Simulation summary

compound	space group	theory	remark	E_mix (ref. Na4TeO5 and Na4SeO5, both P-1) [meV atom⁻¹]
Na8 O10 Se1 Te1	P1, no. 1	MACE-MPA-0 (machine-learned potential)	doubtful: the cell and its end members may not have kept one structure	9.631